Computed values

triclinic AgAlSi$_{2}$AsP$_{3}$ [P1], carriers: holes
functional: a thermal average over PBEsol's bands (fitted to HSE06's, with spin-orbit coupling)
hole conductivity effective mass (HSE06 bands): 0.685 m_e

cubic boron monoarsenide [F$\bar{4}$3m]
functional: a thermal average over PBEsol's bands (fitted to HSE06's, with spin-orbit coupling)
hole conductivity effective mass (HSE06 bands): 0.348 m_e

As4S5 [P21/m]
functional: a thermal average over PBEsol's bands (fitted to HSE06's)
hole conductivity effective mass (HSE06 bands): 1.870 m_e

LiAl3SnSb2 [Imm2], carriers: holes
functional: a thermal average over PBEsol's bands (fitted to HSE06's, with spin-orbit coupling)
hole conductivity effective mass (HSE06 bands): 0.340 m_e

cubic TiAuAl [F$\bar{4}$3m], carriers: holes
functional: a thermal average over PBEsol's bands (fitted to HSE06's, with spin-orbit coupling)
hole conductivity effective mass (HSE06 bands): 3.014 m_e

monoclinic barium diselenide (BaSe$_{2}$) [C2/c]
functional: a thermal average over PBEsol's bands (fitted to HSE06's, with spin-orbit coupling)
hole conductivity effective mass (HSE06 bands): 1.472 m_e

rhombohedral TlYS$_{2}$ [R$\bar{3}$m], carriers: both
functional: a thermal average over PBEsol's bands (fitted to HSE06's)
hole conductivity effective mass (HSE06 bands): 0.344 m_e

1T-SnSe2 [P-3m1], carriers: holes
functional: a thermal average over PBEsol's bands (fitted to HSE06's, with spin-orbit coupling)
hole conductivity effective mass (HSE06 bands): 0.686 m_e

tetragonal ZnBe$_{3}$Se$_{4}$ [I$\bar{4}$2m], carriers: holes
functional: a thermal average over PBEsol's bands (fitted to HSE06's, with spin-orbit coupling)
hole conductivity effective mass (HSE06 bands): 0.635 m_e

MgZn3Se4 [I-42m], carriers: holes
functional: a thermal average over PBEsol's bands (fitted to HSE06's, with spin-orbit coupling)
hole conductivity effective mass (HSE06 bands): 0.779 m_e

PtSnS [P213], carriers: both
functional: a thermal average over PBEsol's bands (fitted to HSE06's, with spin-orbit coupling)
hole conductivity effective mass (HSE06 bands): 0.363 m_e

rhombohedral InAlAs$_{2}$ [R3m], carriers: holes
functional: a thermal average over PBEsol's bands (fitted to HSE06's, with spin-orbit coupling)
hole conductivity effective mass (HSE06 bands): 0.358 m_e